At the r²SCAN level, tetragonal SrCa2SiO (P4/mmm) shows a per-atom electron population of the occupied Si(3p) states of 4.4, an occupied Si 3p band center relative to the Fermi level of -1.59 eV, a per-atom electron population of the occupied O(2p) states of 5.4 and an occupied O 2p band center relative to the Fermi level of -5.09 eV.
According to HSE06, tetragonal ScAsTe (P4/nmm) has a theoretical band gap of 0.0 eV.
According to r²SCAN, Cu8Ga2Al (C2/m) has a D(E_F) of 0.27 per eV per atom.
At the r²SCAN level, monoclinic Sc3AsTe2 (C2/c) shows a per-atom electron population of the occupied Sc(3d) states of 1.9, an occupied Sc 3d band center relative to the Fermi level of -2.85 eV, a per-atom electron population of the occupied As(4s) states of 1.6, an occupied As 4s band center relative to the Fermi level of -11.60 eV, a per-atom electron population of the occupied As(4p) states of 4.1 and an occupied As 4p band center relative to the Fermi level of -3.49 eV.